Calculated properties

YMn2Ge2 (space group I4/mmm, No. 139), (100) surface, slab thickness = 5.8 Å / r²SCAN / total magnetic moment per atom 1.63 μ_B/atom
Nd2BiSb3O8I2 (space group I4mm, No. 107) / PBEsol / total magnetic moment per atom 0.37 μ_B/atom
CrFe3Sb4 (space group P-3m1, No. 164), (10-10) surface, slab thickness = 10.2 Å / TM / total magnetic moment per atom 0.96 μ_B/atom
La2FeAlO6 (space group I4/m, No. 87) / WC (remark: not the ground state) / total magnetic moment per atom 0.50 μ_B/atom